Computed values

* manganese iron aluminum silicide Mn4FeAl5Si5 (space group #107), double counting: fixed, bands: r2scan, kelvin: 600: r²SCAN+DMFT at 600 K with a fixed double counting (remark: sensitive to the assumed scattering) S²σ (paramagnetic, DMFT, T = 600 K) 10.2 μW/(cm K²)